DFT results

SiO2-covered Si(111), Si atom (bonded to 1 H at 1.53 Å, 1 O at 1.72 Å and 3 Si at 2.33 to 2.50 Å; bonded to the added H; 0.4 Å into the Si from the interface) at interstitial H (charge -1; 0.5 Å into the amorphous SiO2 from the interface) in a stack
functional: HSE06
remark: one small model of the interface
intrinsic-atomic-orbital (IAO) charge of Si (ground state): 0.53 e